Calculated properties

- amorphous 1:3:6 indium-gallium-zinc oxide, 12 O atoms (those within 4 Å of the defect) at an O vacancy holding one H (charge -1; as H on metal; the missing O was bonded to 2 In, 1 Ga and 1 Zn; nearest metals In at 2.0 Å, Zn at 2.0 Å, Ga at 2.5 Å, In at 2.6 Å and Zn at 3.1 Å): r2SCAN meta-GGA (remark: not checked against measurements; a learned potential made the glass; the structure isn't a minimum in HSE06; metals trap two of the electrons, and in HSE06 such forms are almost never as stable as charge +1; includes a lasting rearrangement of the glass; without the cell's charged background, about 0.2 eV higher per unit of positive charge) mean O 1s ΔBE (initial state, same atoms, defective minus defect-free) 0.03 eV
- reactant complex of the gas-phase abstraction Cu(acac)2 + OH → Cu(CH3C(O)CHC(CH2)O)(acac) + H2O, triplet; acac: acetylacetonate: ωB97X-D3(BJ) excess of spin-up over spin-down electrons on the first reactant's atoms 1.62
- antipolar orthorhombic (Pbca) HfO2 with Lu on 18.8% of the cation sites and compensating vacancies on 4.69% of the O sites, stress-free, one quasi-random Hf26Lu6O61 cell: r2SCAN+rVV10 (remark: not checked against measurements; the polar phase is strongly distorted; a more distorted form of the stress-free polar phase is lower) ΔE relative to the polar Pca2_1 phase -29.2 meV per formula unit
- SnPdSc (space group P-62c, #190), crystal structure from r2SCAN: r2SCAN + Boltzmann transport with a constant mean free path (remark: not checked against measurements) three-axis average of the transverse orbital MR at a field-mean free path product of 100 T nm 2.8 %, three-axis average of the transverse orbital MR at a field-mean free path product of 1000 T nm 65 %, ordinary (orbital) longitudinal magnetoresistance averaged over three axes at a field–mean-free-path product of 100 T nm 0.84 %, ordinary (orbital) longitudinal magnetoresistance averaged over three axes at a field–mean-free-path product of 1000 T nm 16 %